Crystal	System	Theory	Remark	Effective coordination number of Ti	Largest displacement of Ti from its ideal site [Å]	Largest displacement of O from its ideal site [Å]
halite-structure MgO with 1 Ti at Mg sites plus 1 Mg vacancy, 16 formula units per cell	space group I4/mmm, lowest-energy configuration sampled, fully relaxed at zero pressure	r2SCAN+rVV10	not checked against measurements	5.9	0.00	0.18